First-principles data

Formula & Space group & Functional & Result \\
\hline
Ba₃PdIn₃ & C2/m & DFT-r2SCAN & V/N 35.4 Å³/atom \\
Li₃AuO₂ & P4₂/mnm & r2SCAN+SOC & valence-band spin splitting 0.00 meV; valence-band spin-splitting constant 0.00 eV Å; conduction-band spin splitting Δ_c 0.00 meV; spin-splitting strength α in the conduction band 0.00 eV Å \\
HfGa₂Al & I4/mmm & DFT-r2SCAN & Bader partial charge averaged over Hf sites 1.01 e; Bader partial charge averaged over Ga sites -0.56 e; Bader partial charge averaged over Al sites 0.12 e \\
Y₂HfCo₂ & Immm & DFT-r2SCAN & Y 4d partial density of states at the Fermi level per eV per Y atom 0.59; Hf 5d partial density of states at the Fermi level per eV per Hf atom 0.99; Co 3d partial density of states at the Fermi level per eV per Co atom 0.60 \\